DFT results

formula; system; functional; remark; transition-state energy relative to the neutral passivated site and a hole at the InP valence-band maximum [eV]
In dangling bond with two P and one O back bonds near the interface between HfO2 and In-terminated InP(001); 0.9 Å into the InP from interface 2, the lower cation-terminated (001) face of InP against HfO2, total charge +1, reaction: In-H → bare In + H in a nearby bond; HISS; "one path at one site in one model; an end point may not be fully relaxed; more than one step, with one saddle converged; not checked against measurements"; 0.10